Crystal & Space group & Case & Theory & Remark & Result \\
\hline
Ru & P63/mmc & cleavage through a sheet of Si on Ru sites in the (0001) plane, 3.95 Si per nm² or 1 per 4 primitive cells of the plane, neutral cell, cut between atomic planes 2.13 Å apart, with Si on the relaxed surface after cleaving & DFT-r2SCAN & - & workfunction (of the face with Si) 4.76 eV \\
cubic diamond (carbon) & - & Al-H pair (Al_C–H_i), energetically preferred configuration in each charge state & DFT-HSE06 & the pair may not be bound & lowest principal elastic dipole moment at charge -1 and EF = Ev (positive sign: defect expands the lattice) 31.7 eV; middle eigenvalue of the elastic dipole tensor, charge state -1, EF at the valence band maximum (positive for lattice expansion) 35.3 eV; P1 in the -1 charge state for EF = Ev (elastic dipole principal values ordered P1 ≥ P2 ≥ P3, positive for dilatation of the crystal) 64.5 eV \\
monoclinic hafnium dioxide & P21/c & As substituting for O, charge 0, spin 1/2, on the O site with 3 Hf at a mean 2.08 Å, about C1 symmetry, nucleus: O with 3 Hf at 2.06 to 2.14 Å, 3.14 Å from the atom with the most spin & DD-PBE0 on HSE06 geometries & this charge is never the stable one & isotropic ¹⁷O hyperfine constant A_iso -10.1 MHz; b(¹⁷O) in A∥ = a + 2b -3.36 MHz; ¹⁷O CQ -0.82 MHz; Voronoi spin population of the atom 0.032 electrons \\
amorphous gallium-zinc oxide (5:1 Ga:Zn) & - & Ga atom (with a share of the trapped electrons; neighbours O at 1.89, 1.91 and 1.95 Å; nearest metal Ga at 2.48 Å; 3.94 Å from the defect) at interstitial H (charge -1; as a hydroxyl; nearest metals Ga at 2.3 Å, Zn at 2.4 Å, Ga at 2.5 Å, Ga at 2.6 Å and Ga at 2.7 Å) & DFT-r2SCAN & not checked against measurements; a learned potential made the glass; metals trap two of the electrons, and in HSE06 such forms are almost never as stable as charge +1; includes a lasting rearrangement of the glass; without the cell's charged background, about 0.2 eV higher per unit of positive charge; with the core hole its sign may differ & initial-state contribution to the Ga 1s binding energy shift from the average over Ga atoms in the defect-free film -0.01 eV; initial-state chemical shift of the Ga 1s XPS binding energy from the same atom's defect-free value -0.04 eV \\
amorphous In-Ga-Zn oxide (In:Ga:Zn = 3:1:2) & - & O atom (bonded to 3 In and 1 Zn; 2.99 Å from the defect) at an O vacancy holding one H (charge -1; as H on metal; the missing O was bonded to 2 In and 1 Ga; nearest metals In at 2.0 Å, In at 2.3 Å, Ga at 2.4 Å, Ga at 3.0 Å and Zn at 3.5 Å) & HSE06 on r²SCAN geometries & such values missed their lab check; a learned potential made the glass; metals trap two of the electrons, and in HSE06 such forms are almost never as stable as charge +1 & ¹⁷O quadrupolar coupling constant C_Q 4.23 MHz \\
gas-phase dissociation Sn(allyl)Me3 → Sn(allyl)Me2 + CH3 & - & - & r²SCAN-D4//ωB97X-D3(BJ) & not checked against measurements & BDE(0 K) 2.62 eV \\
amorphous indium-gallium oxide (1:2 In:Ga) & - & In atom (bonded to 6 O; 2.72 Å from the defect) at interstitial H (charge -1; as a hydroxyl; nearest metals Ga at 2.5 Å, In at 2.6 Å, Ga at 2.7 Å, In at 2.7 Å and In at 3.5 Å) & DFT-r2SCAN & not checked against measurements; a learned potential made the glass; metals trap two of the electrons, and in HSE06 such forms are almost never as stable as charge +1; includes a lasting rearrangement of the glass; without the cell's charged background, about 0.2 eV higher per unit of positive charge; with the core hole its sign may differ & initial-state contribution to the In 1s binding energy shift from the average over In atoms in the defect-free film -0.37 eV; initial-state chemical shift of the In 1s XPS binding energy from the same atom's defect-free value 0.13 eV \\
amorphous Si3N4 film surface with NH2 and NH site densities of 4.3 and 4.3 nm⁻², respectively & - & reaction [C2H3O2]* + Hf(OtBu)4 → OtBu* + [C2H3O2]Hf(OtBu)3 (Hf(OtBu)4 = tetrakis(tert-butoxo)hafnium) at a full inhibitor layer of acetic acid (bound by AcOH + NH2* → C2H3O2* + NH3; 4.3 per nm²), 1.16 nm² periodic slab model & r²SCAN+rVV10 & not checked against measurements; a higher saddle may lie on the way; from a constrained structure, not a true saddle; its edge-sharing tetrahedra may be unusually reactive; one patch of a glass that a learned potential made; the slab has a lower form & transition-state level, with the zero of energy at the separated reactants 1.75 eV \\